compound, symmetry, system, method, energy to create a vacancy of the most electropositive constituent [eV], M_tot(with vacancy) − M_tot(pristine) [μB]
CsZr8W60Bi8, P4/mmm, neutral Cs vacancy, r²SCAN+rVV10, 1.93, 0.00
Li31MnO8SeCl15, P2, neutral lithium-site vacancy, r²SCAN, 2.67, -1